{"compound": "silver gallium aluminum oxide (Ag2GaAlO4)", "space_group": "#82", "method": "DFT (PBEsol)", "calculated largest energy gap near the Fermi level [eV]": 0.203, "calculated electronic gap between occupied and empty levels [eV]": 0.203}
{"compound": "La-Sc-Rh compound LaSc5Rh4", "space_group": "#123", "method": "PET-OMat-S (machine-learned potential)", "elastic tensor component C44 [GPa]": 42.25, "ν (Hill average)": 0.275, "longitudinal acoustic velocity (polycrystalline average) [km s⁻¹]": 4.537, "polycrystalline shear wave velocity [km s⁻¹]": 2.529, "θ_D^el [K]": 312.1}
{"compound": "Ca-Pd-Sn compound Ca3Pd2Sn3", "space_group": "#12", "system": "(010) surface plane, 11.5 Å film", "method": "DFT (PBEsol)", "average DOS within approximately ±0.2 eV of the Fermi level [states/eV per atom]": 0.590}
{"compound": "O2Sb3Sr6", "space_group": "#139", "method": "HSE06 hybrid DFT", "calculated bandgap [eV]": 0.00}
{"compound": "AsO6PbV", "space_group": "#149", "method": "DFT (PBEsol)", "elastic tensor component C13 [GPa]": 61.02, "elastic tensor component C33 [GPa]": 116.7, "elastic tensor component C44 [GPa]": 42.82, "ν (Hill average)": 0.320, "longitudinal acoustic velocity (polycrystalline average) [km s⁻¹]": 5.238, "polycrystalline shear wave velocity [km s⁻¹]": 2.694}
{"compound": "SbSBr", "space_group": "C2/m", "system": "neutral Sb-on-S antisite, 36-atom cell", "method": "rVV10", "calculated largest energy gap near the Fermi level [eV]": 0.338, "calculated electronic gap between occupied and empty levels [eV]": 0.068, "experiment": "undoped SbSBr (Pnma): optical gap = 2.2 eV (approximate, light absorption)"}
{"compound": "lead titanium oxide (PbTi3O7)", "space_group": "#11", "system": "Sb on the Pb site, 1 in 4", "method": "PET-OMat-S (machine-learned potential)", "energy of substitution [eV]": 0.47}
{"compound": "InSb3S2Te4", "space_group": "P1", "system": "sheet, 2 layers", "method": "rVV10", "reciprocal of the direction-averaged inverse hole effective mass [m_0]": 0.247}